{"formula": "(11-20)-oriented Ag surface", "sg": "R-3m", "case": "4.3 Å film", "xc": "GGA-PBEsol", "N(E) within ~0.2 eV of EF [states/eV per atom]": 0.255}
{"formula": "GaSe (gallium selenide)", "case": "neutral vacant Ga site in a sheet, 36-atom cell", "xc": "GGA-PBEsol", "work function Φ [eV]": 5.6}
{"formula": "MgCdZnO3", "sg": "Cm", "case": "La substituting for Mg (site 1 of 2), 16.7% La", "xc": "GGA-PBEsol", "a [Å]": 12.32, "b [Å]": 3.417, "lattice constant c [Å]": 8.051, "average distance from the dopant site to its 4 nearest neighbors [Å]": 2.274, "volume change per atom [%]": 3.750}
{"formula": "beta-K2SO4-type Ba2SiO4", "case": "neutral vacant O site (site 1 of 3), 28-atom cell", "xc": "AM05", "calculated largest energy gap near the Fermi level [eV]": 2.266, "calculated E_LUMO − E_HOMO [eV]": 2.266}
{"formula": "(0 0 1)-oriented rocksalt AgBr surface", "case": "5.8 Å film", "experimental value": "bulk AgBr (rock-salt, Fm-3m): band gap = 2.7 eV", "xc": "HSE06@PBE", "calculated bandgap energy [eV]": 2.6}
{"formula": "PtPdSi2 (platinum palladium silicide)", "sg": "Pmc21", "xc": "GGA-PBEsol", "remark": "doubtful: it includes the strain energy of another functional's geometry", "formation enthalpy [eV per atom]": -0.7}
{"formula": "LuGaO3 (lutetium gallium oxide)", "sg": "C2/m", "xc": "r²SCAN", "calculated bandgap energy [eV]": 3.5}
{"formula": "Ga2AlBN4", "sg": "Pm", "case": "neutral Al-on-Ga antisite defect (site 2 of 2), 32-atom cell, from the pure elements", "xc": "LAK", "remark": "doubtful: it includes the strain energy of another functional's geometry", "defect formation energy [eV]": -1.9}
{"formula": "CdI2-type HfS2", "case": "neutral H interstitial defect, under +3% of biaxial strain in the (0001) plane, 27-atom cell", "xc": "HSE03", "remark": "doubtful", "total spin magnetic moment of the cell [μ_B]": 1}
{"formula": "FeCo2NiB2", "sg": "Fmm2", "case": "(110) surface, 3.6 Å film", "xc": "GGA-PBEsol", "net magnetization [μB/atom]": 0.9}
{"formula": "TaNbW2Se8 (tantalum niobium tungsten selenide)", "sg": "Pmm2", "case": "neutral Nb-on-W antisite defect (site 2 of 2), 24-atom cell", "xc": "rev-vdW-DF2", "remark": "doubtful", "N(E) within ~0.4 eV of EF [states/eV per atom]": 0.521}
{"formula": "ScTaO4 (scandium tantalum oxide)", "sg": "I-4m2", "case": "(1 0 0) face, 3.9 Å film", "xc": "DFT-LDA", "ionization potential (IP) [eV]": 7.6}